Calculations on Zr3NiO (Cmcm, orthorhombic) (r²SCAN geometry, a < c < b setting) with r2SCAN + Boltzmann transport with a constant mean free path (remark: not checked against measurements) yield a three-axis-averaged transverse orbital Δρ/ρ(0) at Bℓ = 100 T nm (ℓ the mean free path) of 1.2 %, a three-axis-averaged transverse orbital Δρ/ρ(0) at Bℓ = 1000 T nm (ℓ the mean free path) of 33 %, an orbital Δρ/ρ (B ∥ I, three-axis average, Bℓ = 100 T nm) of 0.44 % and an orbital Δρ/ρ (B ∥ I, three-axis average, Bℓ = 1000 T nm) of 7.4 %.
With rev-vdW-DF2, we obtain for the reaction Al(CH3CH(CH2)CH3)3* → Al(CH3CH(CH2)CH3)2* + CH3CH(CH2)CH3* on Al-terminated γ-TiAl(110) a r(Al···C) of the scissile bond in the transition structure of 2.56 Å, an absolute value of the transition-state imaginary frequency, frozen slab of 46 cm⁻¹, a q_Bader(ads) at the TS of -0.81 e and a ZPE correction to the forward barrier of -0.04 eV.
Calculations on gaseous Te(SiMe3) (name: (trimethylsilyl)tellurium) with ωB97M-V//ωB97X-D3(BJ) yield a Te 5p contribution to the orbital occupied by the extra electron at the optimized anion geometry of 92 % and a r_rms (added-electron orbital, anion at its optimized geometry) of 1.8 Å.
Calculations on an O atom (of a hydroxyl; neighbours Zn at 1.98 Å (which has 4 O), Zn at 1.99 Å (5 O), In at 2.13 Å (5 O); H at 1.030 Å; 1.03 Å from the defect) at interstitial H (charge +1; as a hydroxyl; nearest metals Zn at 2.4 Å, Zn at 2.5 Å, Zn at 2.6 Å, Ga at 2.6 Å and In at 2.6 Å) in a-InGaZnO4 model prepared by cooling at 270 K/ps with r2SCAN with half a core hole (remark: such values missed their lab check; a learned potential made the glass) yield an O K-edge XANES onset shift (same atom, with defect minus without) of 2.09 eV and a centre-of-gravity shift of the O K-edge absorption spectrum with respect to the same atom in the defect-free cell of 2.02 eV.
With PBEsol, we obtain for the band of the symmetric Si-Cl stretch of Cl bonded to Si (mixed with the motion of the slab's own bonds; Si-Si stretch of Si bonded to three Cl and Si; one mode per cell) at the reacting site after the step SiCl2(g) + Cl* → SiCl3* (at a surface Si atom) on Cl-covered Si(001)-2×1 (2.4 nm² cell) (remark: the product may have lower forms; less sure, as it couples to atoms that were held) a harmonic vibrational wavenumber ν̃ of 384 cm⁻¹.
Calculations on a Cl atom (in Cl2Si; bonded to Si, and to Ru of the surface) of reacted Si2Cl6 (split into ClSi (on Ru), 3 × Cl (on Ru) and Cl2Si (on Ru)) on adsorbate-free Ru (0001) facet (surface coverage 0.99 nm⁻²) with RPBE ΔSCF on r2SCAN+rVV10 geometries (remark: not checked against measurements; other products may be lower) yield a Cl 2p3/2 binding energy shift relative to Cl bonded to Si in gas-phase Si2Cl6 (work function of the adsorbate-free surface added) of -2.40 eV.
Calculations on Ti substituting for Ge (TiGe) in rutile GeO2 (P42/mnm, tetragonal) (overall spin moment 0 μB when the defect charge is 0, 1 μB when it is -1) with DD-r2SCAN (remark: such values missed their lab check) yield a vertical PL energy, conduction band electron captured by the defect at q = 0 of 0.10 eV, a vertical photoionisation energy for electron release from charge state -1 of 1.92 eV, an Eem^vert (h⁺ capture, initial q = -1) of 3.08 eV and a Franck-Condon photoionization energy for hole release from charge 0 of 4.90 eV.
Calculations on L12 ScPd3 (Pm-3m) ((110) top surface, current along [001], single crystal with fully diffuse surfaces) with r2SCAN + a Boltzmann size-effect model (remark: not checked against measurements; its bulk resistivity comes from a calculation that missed its lab check) yield a thin-film resistivity at 295 K and 5 nm thickness of 18.4 μΩ·cm, a thin-film resistivity at 295 K and 10 nm thickness of 14.9 μΩ·cm and a thin-film resistivity at 295 K and 20 nm thickness of 13.0 μΩ·cm.
With B2GP-PLYP-D3(BJ)//ωB97X-D3(BJ), we obtain for the gas-phase ion-pair formation e⁻ + InMe3(NH3) → InMe3⁻ + NH3⁺ + e⁻ (remark: not checked against measurements) a reaction threshold energy from thermochemistry at 0 K of 10.48 eV.
With r2SCAN ΔSCF on r2SCAN+rVV10 geometries, we obtain for a Ti atom (bonded to 4 Br) of gaseous titanium tetrabromide (TiBr4) (isolated molecule) (remark: less sure for a transition metal in a compound) a Ti 2p3/2 CLS relative to Ti coordinated to 4 Cl in an isolated TiCl4 molecule of -0.81 eV, an initial-state term of ΔEB(Ti 2p3/2) relative to Ti attached to 4 Cl in TiCl4 gas of -0.32 eV and an electronic relaxation part of the titanium 2p3/2 XPS shift, referenced to Ti attached to 4 Cl in TiCl4 vapour of -0.49 eV.
Calculations on a surface Hf atom (bonded to 6 O, and to Cl of the adsorbate; 1.4 Å below the adsorbate-free surface's top heavy atom) beside intact adsorbed TaCl5 on amorphous HfO2 with 6.7 OH per nm² (coverage 0.84 per nm²) with r2SCAN+rVV10 (remark: one small patch, and a learned potential made the glass; a bond of the surface opens) yield a shortest Hf-O bond distance of 2.02 Å, a longest Hf–O bond length of 2.27 Å and a Hf(surface)-Cl(adsorbate) bond distance of 2.66 Å.
With HSE06, we obtain for an N dangling bond (backed by two Si) near the interface of SiO2 on Si3N4 (6.0 Å into the amorphous Si3N4 from interface 2) (remark: one site in one model; this method missed its lab check) an effective electron correlation energy, U_eff, of the defect in charge state 0 of 1.19 eV.
With ωB97M(2) with measured sublimation enthalpies and rev-vdW-DF2's formation energy of the solid, we obtain for the reaction CoCp(CO)2(g) + AlI3(g) + 5/2 H2(g) → CoAl(s) + CH3CHCH2(g) + C2H4(g) + 2 CO(g) + 3/2 I2(g) (remark: the same calculation in ωB97M-V missed its lab check) a reaction enthalpy at 298 K of 4.25 eV.
With r2SCAN+rVV10, we obtain for (3-dimethylaminopropyl)dimethylindium adsorbed on α-cristobalite SiO2(101) with 4.9 single silanols per nm² (molecular adsorbate, areal density 0.61 nm⁻²) an E_def(surface) of 0.17 eV, an E_def(adsorbate) of 0.05 eV, an E_int between the deformed adsorbate and surface of -1.07 eV and an Ec^nl contribution to E_ads of -0.41 eV.
With LAK ΔSCF on r2SCAN geometries, we obtain for a Zn atom (neighbours O at 1.91, 2.01 and 2.05 Å; H at 1.67 Å; nearest metal Zn at 2.66 Å; 1.67 Å from the defect) at an O vacancy holding one H (charge -1; as H on metal; the missing O was bonded to 2 In and 2 Zn; nearest metals In at 1.3 Å, In at 1.7 Å, In at 2.8 Å, Zn at 3.8 Å and Ga at 3.8 Å) in non-crystalline In–Ga–Zn oxide with [In]:[Ga]:[Zn] = 3:1:2 (remark: not checked against measurements; a learned potential made the glass; metals trap two of the electrons, and in HSE06 such forms are almost never as stable as charge +1; without the cell's charged background, about 0.2 eV higher per unit of positive charge) a XPS chemical shift ΔEb of the Zn 2p level relative to its mean in the defect-free film of 0.12 eV.
With HSE06, we obtain for tetragonal (P42/nmc) ZrO2 co-doped with 12.5 at.% Gd and 12.5 at.% Nb (cation basis) (fully relaxed, single Zr24Gd4Nb4O64 SQS) (remark: not checked against measurements) a short lattice constant of the pseudocubic cell of 5.118 Å, an intermediate-length cell edge in the pseudocubic setting of 5.133 Å and a longest pseudocubic axis of 5.214 Å.
With HSE06 on r2SCAN+rVV10 geometries, we obtain for AlN, layered hexagonal, buckling suppressed by constraint, Lu dopant on 33.3% of cation sites (epitaxially strained to the (0001) plane of the wurtzite phase at -3% biaxial strain, single Al32Lu16N48 SQS) (remark: not checked against measurements) a valence-band maximum (VBM) position vs. that of the WZ film, with energies lined up at the anions of 0.72 eV and a ΔEc (conduction-band edge minus that of the wurtzite film, anion-referenced) of -0.39 eV.
Calculations on NO on Si-terminated NbSi2(10-12) with r2SCAN+rVV10//rev-vdW-DF2 (remark: the same calculation in rev-vdW-DF2 missed its lab check on binding energies; the surface itself rearranges; some starts fell apart, so it may be short-lived) yield a Gibbs adsorption energy within the harmonic approximation at 200 °C and 10 Pa of -1.55 eV, a Gibbs adsorption energy within the harmonic approximation at 300 °C and 10 Pa of -1.29 eV and a Gibbs adsorption energy within the harmonic approximation at 400 °C and 10 Pa of -1.03 eV.
With optB88-vdW//r2SCAN+rVV10, we obtain for the reaction [C3H8N]* + HfCl4 → Cl* + [C3H8N]HfCl3* at a full inhibitor layer of trimethylamine (bound by NMe3 → C3H8N* + ½ H2; 3.4 per nm²) on bare (110) face of tungsten (simulation cell cross-section 1.48 nm²) (remark: not checked against measurements; a product has no bond to the surface, and might desorb) an energy change of reaction from isolated reactants to adsorbed products of -0.84 eV.
Calculations on an isolated Re⁰–Pb⁰ atom pair (lowest-energy electronic solution found, vs. two non-interacting atoms) with scalar-relativistic CCSD(T) (remark: not checked against measurements; lacks spin-orbit coupling, which matters here) yield an E_int at R = 1.2 Å of 151.7 eV, an E_int at R = 1.3 Å of 100.5 eV, an E_int at R = 1.4 Å of 67.02 eV, an E_int at R = 1.6 Å of 29.55 eV, an E_int at R = 1.8 Å of 11.73 eV and an E_int at R = 2 Å of 3.630 eV.
With PBEsol on r2SCAN geometries, we obtain for Ca on In's site at the antiphase boundary on (110) in InAs (F-43m) (after sliding sideways from the ideal structure, charge -1) (remark: not checked against measurements; the reference site may not be converged) a segregation energy at the site closest to the fault plane (negative = bound) of 0.631 eV and a segregation energy at the lowest-energy site near the fault (negative = bound) of -0.135 eV.
Calculations on an isolated Ge⁰–Au⁰ atom pair (lowest-energy electronic solution found, vs. two non-interacting atoms) with scalar-relativistic CCSD(T) (remark: not checked against measurements) yield an E_int at R = 0.9 Å of 328.0 eV, an E_int at R = 1 Å of 206.1 eV, an E_int at R = 1.1 Å of 128.5 eV, an E_int at R = 1.2 Å of 79.93 eV, an E_int at R = 1.3 Å of 49.21 eV and an E_int at R = 1.4 Å of 29.85 eV.
With r2SCAN+rVV10, we obtain for a 4-atom Bi cluster on bare cubic TaN(100), distorted (unreacted with the surface) (remark: this method missed its lab check; the slab's magnetism may be an artefact; a soft, vacancy-free slab, unlike the real crystal) an energy of the heaped or upright form less the flat-lying form of 1.05 eV.
Calculations on Si–O bond cleavage at Si(OH)2-O in the Si(OH)2O(SiH2O) ring (a cluster model of strained SiO2) by H3PO4 in aqueous solution (3 additional explicit water molecules, 1 M etchant, associative mechanism) with ωB97M-V/C-PCM//B3LYP-D4 (remark: this method missed its lab check) yield a Gibbs free energy of activation ΔG‡ at 25 °C for the greatest climb from the reactants or any previously reached minimum of 29.6 kJ/mol and a decadic logarithm of the Eyring–Polanyi rate per bond in s⁻¹ at 25 °C with etchant at 1 mol dm⁻³ of 7.6.
With rev-vdW-DF2, we obtain for the reaction Al(CH3CH(CH2)CH3)Cl* → AlCl* + CH3CH(CH2)CH3* on Al/Ni-terminated NiAl(110) a r(Al···C) of the scissile bond in the transition structure of 3.08 Å, an absolute value of the transition-state imaginary frequency, frozen slab of 43 cm⁻¹, a q_Bader(ads) at the TS of 0.03 e and a ZPE correction to the forward barrier of -0.05 eV.
With r²SCAN, we obtain for an O atom (bonded to 3 In and 1 Zn; 3.67 Å from the defect) at interstitial H (charge +1; as a hydroxyl; nearest metals Zn at 2.4 Å, Ga at 2.5 Å, In at 2.6 Å, In at 2.7 Å and In at 2.7 Å) in amorphous In-Ga-Zn oxide (In:Ga:Zn = 2:1:1) (remark: such values missed their lab check; a learned potential made the glass) a ¹⁷O quadrupole coupling C_Q (eQV_zz/h) of 2.31 MHz and a quadrupolar asymmetry of 0.31.
With PBE0-D3(BJ)//ωB97X-D3(BJ), we obtain for gaseous WFCl (name: chlorofluorotungsten) (remark: a ground state's spin is unsure) an Eel(quintet) − Eel(triplet) of -0.29 eV.
Calculations on CH4 adsorbed on a freestanding graphene sheet (molecular adsorbate, areal density 0.77 nm⁻²) with RPBE-D3//r2SCAN+rVV10 yield an adsorption energy E_ads (negative = exothermic) of -0.14 eV.
Calculations on wurtzite GaN co-doped with Be on 4.17% of cation sites and O on 4.17% of anion sites (fully relaxed, single Ga46Be2N46O2 SQS) with r2SCAN+rVV10 yield an average effective coordination number of Ga of 4.0, an average bond length of Ga of 1.940 Å, an average effective coordination number of Be of 3.1, an average bond length of Be of 1.744 Å, an average effective coordination number of N of 4.0 and an average bond length of N of 1.929 Å.
Calculations on the gas-phase reaction CF3C(O)CCOH → OHCCCO + CF3 with r2SCAN+rVV10//PBE0-D3(BJ) (remark: not checked against measurements) yield an enthalpy of reaction at 298 K of 252.5 kJ/mol.
With rev-vdW-DF2, we obtain for TiBr4 in solid form (molecular crystal, space group Pa-3, 8 formula units per primitive cell) (remark: this method missed its lab check on differences between like compounds; this functional's sublimation energies depend on the pseudopotentials) a static sublimation energy without vibrational contributions of 63.9 kJ/mol, a latent heat of sublimation at 298 K of 59.0 kJ/mol, a crystal dissociation energy into unrelaxed monomers of 63.9 kJ/mol and a negative of the intramolecular strain energy in the crystal of 0.0 kJ/mol.
With r2SCAN with HSE06 band edges, we obtain for B substituting for O (BO) in rhombohedral LiNbO3 (R3c, rhombohedral) (remark: a further charge may be stable) an upper limit of the stable charge-state range of 5 e and a lowest thermodynamically stable charge state of -3 e.